With PBEsol+D3(BJ), we obtain for Bi5SbSe2Te7 [P3m1] (remark: doubtful: it includes the strain energy of another functional's geometry) a formation energy of -0.22 eV per atom.

Calculations on hexagonal N8 Sc3 V3 [P-6, #174] with DFT-PBE yield a formation energy of -1.05 eV per atom.

With LAK, we obtain for tetragonal Nb1 O6 Sr2 Ti1 [P4/mmm, #123] (remark: doubtful: it includes the strain energy of another functional's geometry) a formation energy of -3.27 eV per atom.

With DFT-PBEsol, we obtain for tetragonal Ba1 F2 S2 Zr1 [P4mm, #99] a formation energy of -2.50 eV per atom.

With DFT-PBEsol, we obtain for monoclinic C1 Si1 Sn2 [Cm, #8] a formation energy of 0.54 eV per atom.

Calculations on Ni3In3Sn2 [Pmm2] with DFT-PBEsol yield a formation energy of 0.03 eV per atom.

With DFT-PBEsol, we obtain for monoclinic Cr1 Mo1 Sb4 [P2/m, #10] a formation energy of 0.14 eV per atom.

With DFT-PBEsol, we obtain for trigonal N3 Nb2 Zr1 [P-3m1, #164] a formation energy of -1.47 eV per atom.

Calculations on monoclinic S1 Se1 Ti1 [C2/m, #12] with DFT-PBE (remark: doubtful: it includes the strain energy of another functional's geometry) yield a formation energy of -1.22 eV per atom.

Calculations on trigonal C1 Hf1 N1 Ti1 [P3m1, #156] with PET-OMat-S (machine-learned potential) yield a formation energy of -0.80 eV per atom.

Calculations on trigonal La1 Nd1 O3 [P3m1, #156] with MACE-MPA-0 (machine-learned potential) yield a formation energy of -3.55 eV per atom.

With DFT-PBEsol, we obtain for monoclinic Ge2 Hf1 Si2 Ti3 [Pm, #6] a formation energy of -0.77 eV per atom.

Calculations on LiYAuP2 [Pmmm] with LAK (remark: doubtful: it includes the strain energy of another functional's geometry) yield a formation energy of -0.70 eV per atom.

Calculations on CsCl-type MgPd [Pm-3m, #221] with DFT (r2SCAN) yield a formation energy of -0.72 eV per atom.

With r2SCAN+SOC, we obtain for ScSbTe3 [P3m1] (remark: doubtful: it includes the strain energy of another functional's geometry) a formation energy of -0.60 eV per atom.

With r2SCAN+rVV10, we obtain for hexagonal Be1 La2 Sb2 Se1 [P-6m2, #187] a formation energy of -0.84 eV per atom.

With DFT (r2SCAN), we obtain for TiWNbC2 [R3m] a formation energy of -0.60 eV per atom.

Calculations on monoclinic O5 Sn2 W1 [C2/m, #12] with DFT-PBEsol yield a formation energy of -1.73 eV per atom.

Calculations on Y2GaAlN4 [Pmm2] with DFT-PBE yield a formation energy of -1.03 eV per atom.

Calculations on trigonal C6 Ge1 Si5 [P3m1, #156] with DFT-PBE (remark: doubtful: it includes the strain energy of another functional's geometry) yield a formation energy of -0.11 eV per atom.

With TPSS, we obtain for Sn2GeSi [P-4m2] a formation energy of 0.10 eV per atom.

Calculations on tetragonal Ge1 O4 Zr1 [P-4m2, #115] with DFT-PBEsol yield a formation energy of -2.38 eV per atom.

Calculations on tetragonal Au2 Hg1 Si1 Te4 [I-42m, #121] with PET-OMAD-S (machine-learned potential) yield a formation energy of 0.00 eV per atom.

Calculations on LaYPt4Pb4 [P4mm] with PET-MAD-S 1.6 (machine-learned potential) yield a formation energy of -0.56 eV per atom.